ordered PbZr$_{0.5}$Ti$_{0.5}$O$_{3}$ in R3m, $\mathrm{N_{i}}$; r2SCAN (remark: the spin is unsure; a lower state may be missing; the guest may have taken a host atom's site); number of unpaired electrons in the -3 charge state: 0.0
($\bar{1}$11) facet of monoclinic HfO$_{2}$ hydroxylated to 2.3 terminal and 2.3 bridging OH sites per nm², band of the bend of OH bonded to two Hf (the 3rd highest in wavenumber of 5 such; one mode per cell) at the reacting site after the step O-H* + HfI4 → O-HfI3* + HI, 1.3 nm² cell; r2SCAN+rVV10 (remark: such values missed their lab check in r2SCAN+rVV10; the product may have lower forms); harmonic frequency ω: 925 1/cm; vibrational wavenumber in the harmonic approximation with hydrogen exchanged for deuterium: 680 1/cm
chlorine incorporated in place of oxygen in a low-density amorphous InGaZnO$_{4}$ network (mass density 5.24 g/cm³), at an O site originally bonded to Ga at 1.86 Å, Ga at 1.90 Å, Zn at 2.03 Å, Zn at 2.27 Å; r2SCAN (remark: a learned potential made the glass; not checked against measurements; one site in one model; the ion has left its site, so it's more like an interstitial near a neutral vacancy; a lower form of another sort isn't counted); (+1/-1) thermodynamic transition level below the conduction band edge: -0.34 eV
substrate-free Hf$_{0.5}$Zr$_{0.5}$O$_{2}$ film 8 cation layers thick, cut parallel to the (110) plane of the tetragonal P42/nmc crystal, indexed on a 3.6 × 3.6 × 5.2 Å cell, Hf and Zr in alternate planes, with 2 H2O taken up on each face per 26 Å² cell; HSE06 on r2SCAN+rVV10 geometries (remark: not checked against measurements; it may have no barrier to the lower form; only metastable); relative energy ΔE taking the bulk m-phase (P21/c) and isolated H$_{2}$O at 0 K as zero: 98.0 meV per cation
the gas-phase dissociative ionization e⁻ + ZnCl(NH2) → Zn(NH2)⁺ + Cl + 2 e⁻; CCSD(T)//ωB97X-D3(BJ) (remark: not checked against measurements); thermodynamic energy threshold E$_{thr}$ at 0 K: 12.61 eV
bare Ru(0001) surface, reaction C2H3O2* → CH3* + CO2 at a full inhibitor layer of acetic acid (bound by AcOH → C2H3O2* + ½ H2; 7.6 per nm²), 1.57 nm² cell; r2SCAN+rVV10 (remark: other bonds change too); C-C separation in the transition state, bond broken in the reaction: 2.22 Å; shorter of the two scissile oxygen–ruthenium bond distances at the transition state: 2.14 Å; oxygen–ruthenium distance in the transition state for the longer of the two such bonds broken in the reaction: 2.14 Å; lower bound on ν$_{imag}$ of the transition state: 344 1/cm; ΔZPE‡: -0.08 eV
(101)-oriented alpha-cristobalite SiO$_{2}$ with 4.9 Q3 Si-OH surface sites per nm², band of the bend of OH bonded to Si (mixed with the motion of the slab's own bonds; one mode per cell) at the reacting site before the step O-MoCl4* + H2O → O-MoCl3(OH)* + HCl (earlier: MoCl5 binds at O-H and loses Cl as HCl), 1.6 nm² cell; PBEsol (remark: not checked against measurements); IR intensity per cell from the dynamic dipole normal to the surface: 15 km/mol
the gas-phase reaction Ir(Me-amd)(cod) → Ir(cod) + Me-amd, Me-amd: N,N'-dimethylacetamidinato, cod: 1,5-cyclooctadiene; ωB97M(2)//PBE0-D3(BJ) (remark: not checked against measurements); bond dissociation enthalpy (BDE) at 298 K: 487.3 kJ mol⁻¹
pristine Ag(111), ordered monolayer of the thiol C12H26S (R-SH → RS* + ½ H2, R = dodecyl), 4.63 molecules per nm², 1 per cell; BEEF-vdW on rev-vdW-DF2 geometries (remark: not checked against measurements); work function of the bare surface: 4.65 eV
the fourth transition state in the aqueous cleavage of the Si-O bond of Si(OH)2F-OSiH3 (a cluster model of SiO2) by NH3, 3 further explicit waters, etchant at 1 mol/L, associative path; at this point: Si-O breaks; ωB97M-V/SMD//B3LYP-D4; Si-O Wiberg bond order (bond to the leaving group): 0.20; intrinsic atomic orbital (IAO) charge on the Si center: 1.87 e; leaving-oxygen IAO charge: -0.87 e
transition state of nitrogen in-diffusion at the Al–Ir-terminated IrAl(110) surface, 2.0 N atoms/nm², between its most stable site up to 2.15 Å deep and that 2.15 to 4.3 Å deep; rev-vdW-DF2; height of N relative to the top atomic plane of the clean surface: -2.44 Å; nearest-neighbor N–Al distance: 1.82 Å; nearest-neighbor N–Ir distance: 2.09 Å; atoms-in-molecules (AIM) charge of nitrogen: -1.52 e
beta-Si$_{3}$N$_{4}$, $\mathrm{Pb_{Si}}$, charge -2; r2SCAN; N Bader charge averaged over 3 atoms located 1.9 Å from the center of the defect: -2.13 e; Bader charge of one N atom 2.8 Å from the defect center: -2.20 e; Si Bader charge averaged over 4 atoms located 2.9 Å from the center of the defect: 3.08 e; Bader charge of one N atom 2.9 Å from the defect center: -2.30 e; Si Bader charge averaged over 2 atoms located 3.0 Å from the center of the defect: 3.08 e; N Bader charge averaged over 2 atoms located 3.5 Å from the center of the defect: -2.31 e
the reaction CH3CH2OH* → CH3CHOH* + H* on Ir(111); optB88-vdW//rev-vdW-DF2 (remark: the same calculation in rev-vdW-DF2 missed its lab check); activation energy (E$_{a}$) relative to the adsorbed reactant state: 0.75 eV; E$_{TS}$ − E(gas-phase reactant): -0.08 eV
neutral Fe atom interacting with a neutral Pb atom in vacuum, lowest electronic state found, relative to the separate atoms; scalar-relativistic MP2 (remark: not checked against measurements); interatomic potential at 0.8 Å: 475.8 eV; interatomic potential at 0.9 Å: 296.1 eV
post-reaction complex of the silylation MoO$_{2}$I$_{2}$ + Si$_{2}$H$_{6}$ → MoO$_{2}$(SiH$_{3}$)I + SiH$_{3}$I in the gas phase, singlet; ωB97X-D3(BJ); Si-I internuclear distance for the bond formed in going from reactants to products: 2.47 Å; Mayer bond order of the Si–I bond formed in the reaction: 0.98
H-covered Si(001)-2×1, reaction SiHCl3(g) + H* → SiHCl2* + HCl(g) (exchange with a surface group; the two bonds swap partners) at a surface Si atom, 2.36 nm² cell; RPBE//r2SCAN+rVV10 (remark: not checked against measurements); reactant adsorption energy (negative if bound): 0.24 eV; reaction energy from separated reactants to separated products: 0.92 eV; reaction energy excluding product desorption (separated reactants to adsorbed products): 1.29 eV; desorption energy E$_{des}$ (gaseous product): -0.36 eV
HF-induced splitting of the Si–N bond in a water-solvated silicon nitride cluster (Si(NH$_{2}$)$_{2}$F-NH$_{2}$), 3 further explicit waters, etchant at 1 mol/L, associative path; ωB97M-V/C-PCM//B3LYP-D4 (remark: this method missed its lab check; the change with temperature is unreliable; ωB97M-V's Si-N barriers are far below those from measured etch rates); log10(k$_{Eyring}$/s⁻¹) per bond at 80 °C with 1 mol/L etchant: 7.0
NH$_{2}$* → NH* + H* on Mo(110) at a NH precoverage of 7.1 nm⁻², 1.12 nm² cell; harmonic transition-state theory on RPBE//rev-vdW-DF2 (remark: the layer has a lower arrangement that the search missed; the barrier may be too high, as the path starts above the reactants' lowest state; the layer rearranges into a lower form than its reference; the search may have missed a lower arrangement of the layer); base-10 logarithm of the forward reaction rate constant in s⁻¹ at 200 °C: 8.2; base-10 logarithm of the forward reaction rate constant in s⁻¹ at 300 °C: 9.0; base-10 logarithm of the forward reaction rate constant in s⁻¹ at 400 °C: 9.6
Sr$_{3}$Ag$_{2}$ in R$\bar{3}$, r2SCAN structure; r2SCAN + Boltzmann transport with a constant mean free path (remark: not checked against measurements); transverse orbital magnetoresistance Δρ/ρ at Bλ = 100 T nm (averaged over three axes): 6.4 %; transverse orbital magnetoresistance Δρ/ρ at Bλ = 1000 T nm (averaged over three axes): 110 %; orbital contribution to the longitudinal magnetoresistance at Bλ = 100 T nm, averaged over x, y and z: 3.8 %; orbital contribution to the longitudinal magnetoresistance at Bλ = 1000 T nm, averaged over x, y and z: 46 %
tetragonal SrTiO$_{3}$ in I4/mcm, ($\mathrm{V_{Sr}}$ + $\mathrm{V_{O}}$) complex, charge +1, spin 1/2, on the O site with 4 Sr and 2 Ti at a mean 2.49 Å, about C1 symmetry, nucleus: O with 2 Ti at 1.86 to 1.95 Å and 3 Sr at 2.76 to 2.84 Å, 2.68 Å from the atom with the most spin; PBEsol on HSE06 geometries (remark: this charge is never the stable one; some of the distortion may be the host's own); ¹⁷O isotropic hyperfine coupling constant: -1.77 MHz; A$_{dip}$(¹⁷O) (A∥ = A$_{iso}$ + 2A_dip): -4.84 MHz; eQV_zz/h at the ¹⁷O nucleus: -0.77 MHz; Voronoi spin population of the atom: 0.029 electrons
boron-doped wurtzite AlN (8.33% of cation sites), (0001) film at 0% biaxial strain, one quasi-random Al44B4N48 cell, uniform polarization reversal through the layered hexagonal structure; LDA; spontaneous polarization P$_{s}$ (half the switched charge along c): 139.9 μC cm⁻²
bare Cu(111) surface, band of the C-C stretch of CH bonded to two C (mixed with the bend of CH bonded to two C; the 3rd highest in wavenumber of 3 such; one mode per cell) at the reacting site after the step aniline → NHPh* + H* (aniline dissociates at a bond to H), 0.9 nm² cell; r2SCAN+rVV10 (remark: the product may have lower forms); average length of the stretching bonds: 1.395 Å; bond-parallel Cartesian force constant k$_{∥}$ between the two bonded atoms: 31.3 eV/Å²; share of the assigned vibration in the band: 44 %
Hf_W–H_ad complex in free-standing monolayer 2H-WSe$_{2}$; HSE06 (remark: the same atoms are lower as another defect; such sites, shapes and spins missed their lab check); net magnetic moment from spin at q = +1: 0.0 μB; d$_{NN}$(Hf–H), q = +1: 2.03 Å; Bader charge on Hf (q = +1): 1.83 e; d$_{NN}$(H–Se), q = +1: 1.59 Å; Bader charge on H (q = +1): -0.10 e; net magnetic moment from spin at q = 0: 1 μB
amorphous gallium-zinc oxide (5:1 Ga:Zn), Zn atom (bonded to 4 O at 1.91 to 2.04 Å), defect-free, quenched sample 1; LAK on r2SCAN geometries (remark: such values missed their lab check; a learned potential made the glass); electric quadrupole interaction constant C_Q(⁶⁷Zn): 16.7 MHz